First-principles data

- orthorhombic InO3PdRb [Imm2]: MACE-MPA-0 (machine-learned potential) (remark: without LO-TO splitting) maximum zone-center phonon frequency (no LO-TO splitting) 568 cm^-1
- HgZnTe2 [R3m], +1% biaxial strain in the (0001) plane: PET-OMAD-S (machine-learned potential) (remark: without LO-TO splitting) maximum zone-center phonon frequency (no LO-TO splitting) 173 cm^-1
- In2NAs [P3m1]: CHGNet 0.3.0 (machine-learned potential) (remark: doubtful: it relaxed to a cell whose proportions differ from the given one's by over 8%; without LO-TO splitting) maximum zone-center phonon frequency (no LO-TO splitting) 272 cm^-1
- orthorhombic KNaNbO6V [Pmmm]: DFT (PBE) (remark: without LO-TO splitting) maximum zone-center phonon frequency (no LO-TO splitting) 812 cm^-1
- fluorite-type CoSi2 [Fm-3m], uniaxial [111] strain of +2.4%: DFT (PBE) (remark: without LO-TO splitting) maximum zone-center phonon frequency (no LO-TO splitting) 330 cm^-1
- ordered W0.5Mo0.5S2, 2D form, constrained to the WMoSe4 lattice: r2SCAN meta-GGA (remark: without LO-TO splitting) maximum zone-center phonon frequency (no LO-TO splitting) 434 cm^-1
- Ge7Si [Pmm2], +3% biaxial strain in the (100) plane, other dimensions held: Tersoff (force field) (remark: without LO-TO splitting) maximum zone-center phonon frequency (no LO-TO splitting) 391 cm^-1
- tetragonal Ba2BiO6Ta [I4/m], uniaxial [001] strain of +2.4%: DFT-LDA (remark: without LO-TO splitting) maximum zone-center phonon frequency (no LO-TO splitting) 768 cm^-1
- SnSiO4 [P21/c], at 4 GPa: DFT (PBEsol) (remark: without LO-TO splitting) maximum zone-center phonon frequency (no LO-TO splitting) 840 cm^-1
- rhombohedral Co2MnNi2 [R-3m]: PET-OMat-S (machine-learned potential) (remark: without LO-TO splitting) maximum zone-center phonon frequency (no LO-TO splitting) 273 cm^-1
- MnBN2 [P-6m2]: rVV10 (remark: without LO-TO splitting) maximum zone-center phonon frequency (no LO-TO splitting) 1094 cm^-1
- tetragonal CoNiSi4 [P4/mmm]: DFT-LDA (remark: without LO-TO splitting) maximum zone-center phonon frequency (no LO-TO splitting) 446 cm^-1